Calculated properties

| Compound | Method | Remark | Energy of CH4's fragments side by side in r2SCAN [eV] |
|---|---|---|---|
| (100) β-NaFeO2-type magnesium silicon nitride surface | r²SCAN | on (100), C next to Mg, H to N | -0.53 |